Simulation summary

* a single W adatom on two layers of pseudomorphic Cu on Ru(0001): r2SCAN+rVV10 (remark: the adatom is metastable, as it's lower once it enters or rearranges the surface; it's partly embedded in the top layer; functionals disagree on its spin; the added element's arrangement is assumed) energy change when the adatom swaps with a surface atom -1.466 eV